hexafluorobutadiene adsorbed on bare TiN(100) (coverage 0.86 per nm², reacted: split into C4F5 (on Ti) and F (on Ti), 1 C-F bond opened) was studied in vdW-DF2 (remark: the same calculation in r2SCAN+rVV10 missed its lab check; other products may be lower), where its E$_{ads}$ for reactive adsorption from the gas phase (negative if exothermic) equals -3.94 eV. Within RPBE-D3//r²SCAN+rVV10, AlEt3 adsorbed on amorphous SiO2 with 4.1 OH per nm² (coverage 0.69 per nm², reacted: split into AlC4H10 (on O) and C2H5 (on Si), 1 Al-C bond opened) (remark: the same calculation in r2SCAN+rVV10 missed its lab check; one small patch, and a learned potential made the glass; counts from the monomer, though the vapour can be largely dimers; the surface is metastable, as it has a lower form; other products may be lower) is found to have an E$_{ads}$ for reactive adsorption from the gas phase (negative if exothermic) of -1.65 eV. HfCp(NMe2)3 adsorbed on hydroxylated wurtzite ZnO(10-10), with 3.0 terminal OH, 3.0 bridging OH and 3.0 H2O per nm² (coverage 0.75 per nm², reacted: HfC11H24N3 (with H from the surface, on O)) was studied in rev-vdW-DF2//r²SCAN+rVV10 (remark: not checked against measurements; other products may be lower), where its E$_{ads}$ for reactive adsorption from the gas phase (negative if exothermic) equals -1.13 eV. Within r²SCAN+rVV10, acetic acid adsorbed on Si(100)-(2×1), with one OH and one H on each dimer, and every OH on the same side of the row (coverage 0.85 per nm², reacted: 1 of its O on 1 Si, 1 of its C on 1 Si, inserted into a surface bond, and in the surface 1 Si-Si bond opened) (remark: not checked against measurements; other products may be lower) is found to have an E$_{ads}$ for reactive adsorption from the gas phase (negative if exothermic) of -1.00 eV. Within rev-vdW-DF2//r²SCAN+rVV10, XeF$_2$ on bare TiO$_2$ anatase (101) (coverage 0.86 per nm², reacted: split into Xe (unbound) and 2 × F (on Ti), 2 Xe-F bonds opened) (remark: not checked against measurements; other products may be lower) is found to have an E$_{ads}$ for reactive adsorption from the gas phase (negative if exothermic) of -1.57 eV. Within rev-vdW-DF2//r²SCAN+rVV10, Si(OEt)4 adsorbed on fluorinated monoclinic HfO2(001), with 7.6 bridging F per nm² (coverage 0.95 per nm², reacted: split into SiC6H15O3 (on Hf and O) and C2H5O (on Hf), 1 Si-O bond opened) (remark: not checked against measurements; one of several forms of this termination; the surface is metastable, as it has a lower form; other products may be lower) is found to have an E$_{ads}$ for reactive adsorption from the gas phase (negative if exothermic) of -2.12 eV. Within rev-vdW-DF2, ZnEt2 adsorbed on bare RuAl(110) (coverage 1.00 per nm², reacted: split into ZnC2H5 (on Ru) and C2H5 (on Ru), 1 Zn-C bond opened) (remark: the same calculation in r2SCAN+rVV10 missed its lab check; other products may be lower) is found to have an E$_{ads}$ for reactive adsorption from the gas phase (negative if exothermic) of -2.40 eV. SiMe3(OH) adsorbed on bare α-Al2O3(0001) (coverage 0.73 per nm², reacted: split into SiC2H7O (on Al and O) and CH3 (on Al), 1 Si-C bond opened) was studied in RPBE-D3//r²SCAN+rVV10 (remark: not checked against measurements; other products may be lower), where its E$_{ads}$ for reactive adsorption from the gas phase (negative if exothermic) equals -1.84 eV.